AlMe3 adsorbed on Si(100)-(2×1), with one OH and one H on each dimer, and every OH on the same side of the row, associative (non-dissociative) adsorption at 0.85 nm⁻² | ωB97M-V//r²SCAN+rVV10 (remark: not checked against measurements; at best metastable, as a reacted form is lower in r2SCAN+rVV10) | E_ads (vs. ½ Al2Me6): -0.86 eV